First-principles data

With PBEsol ΔSCF on r2SCAN+rVV10 geometries, we obtain for a surface O atom (bonded to Sn, and to Sn of the adsorbate; accepting an H bond from O; level with the adsorbate-free surface's top heavy atom) beside the adsorbed product of the step (O)2Sn(NMe2)2* + H2O → (O)2Sn(NMe2)(OH)* + HNMe2 (earlier: Sn(NMe2)4 binds at O-H and loses NMe2 as HNMe2, then the grafted group loses NMe2 as HNMe2 to another O-H) on hydroxylated rutile SnO2(110), 4.7 OH_t and 4.7 OH_b per nm² (0.78 nm⁻² coverage) (remark: its lab check passed, but had no case like this; one NMe2 had taken a further hydrogen beforehand, which the equation doesn't show; the product may have lower forms) an O 1s BE (vs. E_vac of the adsorbate-free surface, one-point calibration to experiment) of 535.33 eV and a binding energy offset of the oxygen 1s photoemission peak from the substrate's own peak of -0.61 eV. With r2SCAN+rVV10, we obtain for monoclinic (P21/c) ZrO2 with Sn on 6.25% of the cation sites (clamped to the polar phase's (111) plane at -2% biaxial strain, in its own lowest orientation, one quasi-random Zr30Sn2O64 cell) (remark: the monoclinic phase is strongly distorted) a crystal density of 5.963 g/cm^3 and an effective polar phonon frequency of 319 cm^-1. With RPBE-D3//r2SCAN+rVV10, we obtain for Si2Cl6 on bare h-La2O3(0001) (coverage 0.83 per nm², reacted: split into Si2Cl4 (on La and O) and 2 × Cl (on La), 2 Si-Cl bonds opened) (remark: not checked against measurements; other products may be lower) a reactive adsorption energy relative to the gas-phase molecule (negative = exothermic) of -3.83 eV. Calculations on the reaction SiH3* + H* → SiH4(g) (recombinative desorption) at two neighbouring top atoms (In-SiH3 and In-H) on otherwise H-covered InN(0001) (H on three top atoms in four, 1.30 nm² cell) with r2SCAN+rVV10 yield a zero-point vibrational energy (ZPVE) correction to the reaction energy for forming the separated products of 0.00 eV. With DD-PBE0, we obtain for an O vacancy holding one H in amorphous Sn-Zn oxide (Sn:Zn = 2:1) (Fermi level at the conduction band minimum, against ½O2 and ½H2) (remark: a learned potential made the glass; not checked against measurements; some of its traps are shallow in r2SCAN, and may ionise in a larger cell; at some sites another trap is over 1 eV lower) a standard deviation of the formation energy over sites, charge state -1 of 0.70 eV. Calculations on the reaction H(g) → H(surface) on initially bare Mo(100), after adsorbing 1.3 H per nm² (0.79 nm² cell) with RPBE//r2SCAN+rVV10 (remark: r2SCAN+rVV10 missed its lab check; r2SCAN+rVV10's magnetism here may be an artefact) yield a coverage-averaged reaction energy, 0 → this coverage of -2.92 eV. Calculations on the band of the bend of OH bonded to two Zn (mixed with the bend of OH bonded to Ga; the higher in wavenumber of 2 such; one mode per cell) at the reacting site before the step O-SiH2(NEt2)* + H2O → O-SiH2(OH)* + HNEt2 (earlier: SiH2(NEt2)2 binds at O-H and loses NEt2 as HNEt2) on InGaZnO4 (amorphous, surface OH: 6.9 nm⁻²) (cell area 1.2 nm²) with PBEsol (remark: not checked against measurements; one small patch, and a learned potential made the glass) yield an out-of-plane IR intensity per cell of 2.0 km/mol. Calculations on polar orthorhombic (Pca21) ZrO2 with Ce on 12.5% of the cation sites ((001) thin film, +2% epitaxial strain, one Zr28Ce4O64 SQS supercell, lowest unconstrained path found for ferroelectric switching of 32 f.u.) with r2SCAN (remark: not checked against measurements; the path passes a structure below both polar states) yield a ferroelectric switching barrier of 8.6 meV per formula unit.